DFT results

With r2SCAN+rVV10, we obtain for the (013) surface plane of orthorhombic NaHgBi (Pnma) (remark: perhaps lowered by a distortion) a surface energy γ of 0.36 J m⁻².

Calculations on the (010) surface plane of monoclinic Mn₃CoNi₂ (C2/m) with r2SCAN meta-GGA yield a surface energy γ of 2.05 J m⁻².

With r2SCAN+rVV10, we obtain for the (100) surface of SnSe2 (Pa-3) a surface energy γ of 0.23 J m⁻².

With r2SCAN meta-GGA, we obtain for the (111) surface of Hf3Pd4P4 (Pm) a surface energy γ of 1.44 J m⁻².